First-principles data

Task: estimate the DFT-PBEsol result for KCdPS4 [#82].
Answer: energy of formation -0.61 eV per atom

Q: What does DFT (r2SCAN) give for TaPbC2 [#156] (remark: doubtful: it includes the strain energy of another functional's geometry)?
A: The energy of formation is 0.78 eV per atom.

Q: What does DFT (r2SCAN) give for CaPdCu [#74] (remark: doubtful: it includes the strain energy of another functional's geometry)?
A: The energy of formation is -0.48 eV per atom.

Task: estimate the PET-OMAD-S (machine-learned potential) result for Cd2SSe [#123].
Answer: energy of formation -0.49 eV per atom

Task: estimate the DFT (r2SCAN) result for Nb4AlGeC2 [#187].
Answer: energy of formation -0.61 eV per atom

Task: estimate the DFT (LDA) result for SrAuAl2Ge [I4mm] (remark: doubtful: it includes the strain energy of another functional's geometry).
Answer: energy of formation -0.64 eV per atom

Q: What does DFT-PBEsol give for Cs2NiBrCl5 [#107]?
A: The energy of formation is -1.23 eV per atom.

Task: estimate the PET-OMat-S (machine-learned potential) result for Ta7Ge [#200].
Answer: energy of formation -0.06 eV per atom

Q: What does GAM give for Ti6AlGa2N3 [#12] (remark: doubtful: it includes the strain energy of another functional's geometry)?
A: The energy of formation is -0.81 eV per atom.

Task: estimate the PBEsol+D3(BJ) result for Sr3SiH2 [#63] (remark: doubtful: it includes the strain energy of another functional's geometry).
Answer: energy of formation -0.47 eV per atom

Task: estimate the DFT (r2SCAN) result for Ru2CuNiAl4 [#99].
Answer: energy of formation -0.62 eV per atom

Task: estimate the PET-OMAD-S (machine-learned potential) result for Hf3Zr3Ta2N2 [#69].
Answer: energy of formation -0.77 eV per atom

Task: estimate the RPA@r²SCAN result for SnTeS4 [#10].
Answer: energy of formation -0.26 eV per atom

Q: What does vdW-DF give for Li3WO3H3 [R3]?
A: The energy of formation is -1.49 eV per atom.

Q: What does optB86b-vdW give for Mo4Ru2NiAl9 [#99] (remark: doubtful: it includes the strain energy of another functional's geometry)?
A: The energy of formation is -0.20 eV per atom.

Q: What does DFT (r2SCAN) give for Ag3BiSe4 [#215]?
A: The energy of formation is -0.11 eV per atom.